Simulation summary

1. HfPtSi (F-43m): PBE bulk modulus 162 GPa
2. As₂Ga₇P₅ (R3m): GFN1-xTB (tight binding) bulk modulus 66 GPa
3. GeSn3S5Se3 (Pm): MACE-MPA-0+D3(BJ) (machine-learned potential) bulk modulus 35 GPa
4. CGe₃ (P3m1): MACE-MPA-0 (machine-learned potential) bulk modulus 82 GPa
5. RuNbO4 (Cmmm): MACE-MPA-0 (machine-learned potential) bulk modulus 203 GPa
6. rock salt HfN: MACE-MPA-0 (machine-learned potential) bulk modulus 283 GPa; vs experiment: bulk modulus 306 GPa (rock salt, from single-crystal elastic constants)
7. C₂SiSn (P3m1), 38% unlike-species pairs, P3m1 ordering: PET-OMat-S (machine-learned potential) bulk modulus 157 GPa
8. BrNTi₂ (P-6m2): PBE bulk modulus 124 GPa
9. CuO₂Sn (P4mm): LDA (remark: doubtful: it relaxed to a cell whose proportions differ from the given one's by over 8%) bulk modulus 58 GPa
10. CdGeAs2 (Amm2): SevenNet-l3i5 (machine-learned potential) bulk modulus 46 GPa; vs experiment: CdGeAs2 (I-42d): bulk modulus 69.7 GPa
11. Cu₂NiPt (R3m): EAM (force field) bulk modulus 142 GPa
12. AgCuS₄Sc₂ (I-4): PBEsol bulk modulus 72 GPa
13. AlGa₂In₃N₆ (P3m1): PBEsol bulk modulus 157 GPa
14. Ga₂In₂Se₃Te (P3m1): SevenNet-0+D3(BJ) (machine-learned potential) bulk modulus 28 GPa
15. CaF2-type Al₂Pt: r2SCAN bulk modulus 143 GPa
16. Co₃HfP₂ (P6/mmm): MACE-MPA-0 (machine-learned potential) bulk modulus 230 GPa
17. CdS₃SeZn₃ (P3m1): PET-OMat-S (machine-learned potential) bulk modulus 60 GPa
18. Mg₆O₁₂TeW (R-3): PBEsol bulk modulus 136 GPa
19. Ag₃Br₂Cl₂Cu (R-3m): LDA bulk modulus 75 GPa
20. Ni2W3 (Immm): PET-OMat-S (machine-learned potential) bulk modulus 241 GPa
21. Ga₄S₂SeTe (P3m1): PET-OMat-S+D3(BJ) (machine-learned potential) bulk modulus 31 GPa
22. Mo (Fm-3m): EAM (force field) (remark: doubtful: the cell is unstable against strain in DFT) bulk modulus 134 GPa; vs experiment: Mo (Im-3m): bulk modulus 272.5 GPa (298 K, isothermal)
23. Cd₂STe (P3m1): r2SCAN bulk modulus 48 GPa
24. NbZn3 (Pm-3m), on the lattice of VZn3: PBE bulk modulus 189 GPa